Task: estimate the r2SCAN result for the (100) face of Sc$_2$AlSi$_2$ (P4/mbm).
Answer: γ$_{surf}$ 1.40 J/m²

Task: estimate the PBE result for the (0001) face of CsPt$_3$ (P6$_3$/mmc) (another cut).
Answer: γ$_{surf}$ 0.58 J/m²

Task: estimate the r2SCAN result for the (001) face of CsBaPd$_4$As$_4$ (P4/mmm).
Answer: γ$_{surf}$ 0.31 J/m²

Task: estimate the r2SCAN+rVV10 result for the (100) surface of HfSeS (F-43m).
Answer: γ$_{surf}$ 0.68 J/m²

Q: What does r2SCAN give for the (0001) surface of Hf4CS (P63/mmc) (another cut)?
A: The γ$_{surf}$ is 2.09 J/m².

Q: What does r2SCAN give for the (001) surface of LaRh2Si2 (I4/mmm) (another cut)?
A: The γ$_{surf}$ is 1.43 J/m².

Q: What does r2SCAN give for the (11$\bar{2}$0) face of CuSe (P$\bar{6}$m2)?
A: The γ$_{surf}$ is 0.35 J/m².

Task: estimate the PBE result for the (010) surface of YPb2 (Cmcm).
Answer: γ$_{surf}$ 0.62 J/m²

Q: What does r2SCAN give for the (0001) face of NaReN$_2$ (R3m) (another cut) (remark: may be polar)?
A: The γ$_{surf}$ is 2.48 J/m².

Q: What does r2SCAN+rVV10 give for the (10$\bar{1}$1) face of BiCuTeSe (P6$_3$mc) (remark: may be polar)?
A: The γ$_{surf}$ is 0.48 J/m².

Q: What does r2SCAN give for the (011) face of Li$_2$PdO$_2$ (Immm)?
A: The γ$_{surf}$ is 0.65 J/m².

Task: estimate the r2SCAN+rVV10 result for the (110) surface of half-Heusler NbRuSb (F-43m).
Answer: γ$_{surf}$ 2.23 J/m²

Task: estimate the r2SCAN+rVV10 result for the (100) surface of BaBeS2 (P21/c).
Answer: γ$_{surf}$ 0.52 J/m²

Q: What does r2SCAN give for the (111) face of Ba$_2$Pd$_2$Al (Fdd2)?
A: The γ$_{surf}$ is 0.59 J/m².

Task: estimate the PBE result for the (103) face of Ir$_2$BeB$_2$ (I4/mmm).
Answer: γ$_{surf}$ 2.11 J/m²

Q: What does r2SCAN give for the (20$\bar{1}$) face of Nb$_3$Os$_2$CuSn$_3$ (Cc) (remark: may be polar)?
A: The γ$_{surf}$ is 2.06 J/m².